Computed values

| formula | symmetry | functional | length of lattice vector a [Å] | length of lattice vector c [Å] | ρ<sub>calc</sub> [g/cm³] | average nearest-neighbour interatomic distance [Å] |
|---|---|---|---|---|---|---|
| Ti3Mg2 | R-3m | r2SCAN meta-GGA | 4.743 | 14.54 | 3.382 | 2.864 |